First-principles data

HfSiTe [P4/nmm, No. 129], valence-band holes by HSE06 + SOC => thermopower S with 1e+20 carriers/cm³ at 900 K -3 μV K⁻¹
Bi4Te3S3 [R3m, No. 160], valence-band holes by HSE06 + SOC => thermopower S with 1e+18 carriers/cm³ at 900 K -15 μV K⁻¹, thermopower S with 1e+19 carriers/cm³ at 900 K 7 μV K⁻¹
La5Pb3P [P63/mcm, No. 193], valence-band holes by r2SCAN + SOC (remark: The undoped crystal's own electrons and holes change the coefficient by 10 μV/K or more up to 10²⁰ per cm³ at 300 K, up to 10²¹ at 600 K and up to 10²¹ at 900 K, and the second set's often at heavier doping and lower temperature too. Those values, of which some even have their sign reversed, hang on the gap, and on giving electrons and holes the same relaxation time. r2SCAN can close a real gap) => thermopower S with 1e+21 carriers/cm³ at 900 K 29 μV K⁻¹
AuAsTeO6 [P-31c, No. 163], valence-band holes by r2SCAN + SOC (remark: The undoped crystal's own electrons and holes change the coefficient by 10 μV/K or more up to 10²¹ per cm³ at 300 K, up to 10²¹ at 600 K and up to 10²¹ at 900 K, and the second set's often at heavier doping and lower temperature too. Those values, of which some even have their sign reversed, hang on the overlap, and on giving electrons and holes the same relaxation time. r2SCAN can close a real gap) => thermopower S with 1e+18 carriers/cm³ at 900 K -3 μV K⁻¹, thermopower S with 1e+19 carriers/cm³ at 900 K -2 μV K⁻¹, thermopower S with 1e+20 carriers/cm³ at 900 K 3 μV K⁻¹, thermopower S with 1e+21 carriers/cm³ at 900 K 40 μV K⁻¹
TiCoBi [F-43m], holes by HSE06 + SOC => thermopower S with 1e+18 carriers/cm³ at 900 K 536 μV K⁻¹, thermopower S with 1e+19 carriers/cm³ at 900 K 560 μV K⁻¹, thermopower S with 1e+20 carriers/cm³ at 900 K 367 μV K⁻¹, thermopower S with 1e+21 carriers/cm³ at 900 K 191 μV K⁻¹
MoAl5 [P6322, No. 182], mobile electrons by r2SCAN + SOC (remark: The undoped crystal's own electrons and holes change the coefficient by 10 μV/K or more up to 10²¹ per cm³ at 300 K, up to 10²¹ at 600 K and up to 10²¹ at 900 K, and the second set's often at heavier doping and lower temperature too. Those values hang on the overlap, and on giving electrons and holes the same relaxation time. HSE06 gives these bands no gap) => thermopower S with 1e+18 carriers/cm³ at 900 K -2 μV K⁻¹, thermopower S with 1e+19 carriers/cm³ at 900 K -2 μV K⁻¹
TlScMo2O8 [P-3m1, No. 164], valence-band holes by HSE06 + SOC => thermopower S with 1e+18 carriers/cm³ at 900 K 776 μV K⁻¹, thermopower S with 1e+19 carriers/cm³ at 900 K 578 μV K⁻¹, thermopower S with 1e+20 carriers/cm³ at 900 K 380 μV K⁻¹, thermopower S with 1e+21 carriers/cm³ at 900 K 182 μV K⁻¹
n = 3 Ruddlesden-Popper Ca4Ti3O10, mobile electrons by r2SCAN + SOC => thermopower S with 1e+18 carriers/cm³ at 900 K -702 μV K⁻¹, thermopower S with 1e+19 carriers/cm³ at 900 K -504 μV K⁻¹, thermopower S with 1e+20 carriers/cm³ at 900 K -308 μV K⁻¹, thermopower S with 1e+21 carriers/cm³ at 900 K -136 μV K⁻¹
Zn4B6O12S [I-43m, No. 217], valence-band holes by HSE06 + SOC => thermopower S with 1e+18 carriers/cm³ at 900 K 901 μV K⁻¹, thermopower S with 1e+19 carriers/cm³ at 900 K 703 μV K⁻¹, thermopower S with 1e+20 carriers/cm³ at 900 K 504 μV K⁻¹, thermopower S with 1e+21 carriers/cm³ at 900 K 307 μV K⁻¹
IrGa2 [Cmcm], holes by HSE06 + SOC => thermopower S with 1e+21 carriers/cm³ at 900 K 2 μV K⁻¹
LiYSiO4 [P21/c, No. 14], mobile electrons by HSE06 + SOC => thermopower S with 1e+21 carriers/cm³ at 900 K -47 μV K⁻¹
As8Te9 [R-3m, No. 166], valence-band holes by HSE06 + SOC => thermopower S with 1e+19 carriers/cm³ at 900 K -36 μV K⁻¹